compound	theory	remark	log10 k_fwd (s⁻¹) at 200 °C	log10 k_fwd (s⁻¹) at 300 °C	log10 k_fwd (s⁻¹) at 400 °C	log10 of the site-normalized backward rate constant in s⁻¹ at unit coverages, 300 °C	common logarithm of the reaction probability per molecule striking the surface from the gas at 300 °C
*AlH(CH₃)Br → *Al(CH₃)Br + *H on Al₃Ti(110) (Al-terminated)	harmonic transition-state theory on r2SCAN+rVV10//rev-vdW-DF2	the same calculation in rev-vdW-DF2 missed its lab check on barriers	11.4	11.7	12.0	11.5	0.0